Calculated properties

[LDA] Cu3VS4 (P-43m): E_f = -0.6 eV/atom